compound  space group  system  theory  mean density of states in a window of roughly ±0.2 eV centred on E$_{F}$ [states/eV per atom]
ZrTaW2Ge2  P4mm  -  r2SCAN-L  0.709
ZnLu$_{2}$C  P6$_{3}$/mmc, #194  on the lattice of Sc2ZnC  BEEF-vdW  0.808